adsorbate-free Mo(110), Mo atom (in Cl3MoO; bonded to O and 3 Cl, and to 3 Mo of the surface) of the adsorbed product of the step MoOCl4 → MoOCl3* + Cl*, coverage 0.89 × 10¹⁴ cm⁻² by PBEsol ΔSCF on r²SCAN+rVV10 geometries (remark: its lab check passed, but had no case like this; the product may have lower forms; less sure for a transition metal in a compound) → E$_B$(Mo 3d5/2) (E$_F$ = 0, calibrated to one experimental line) 228.51 eV, E$_B$(Mo 3d5/2) − E$_B$(substrate Mo 3d5/2) 0.62 eV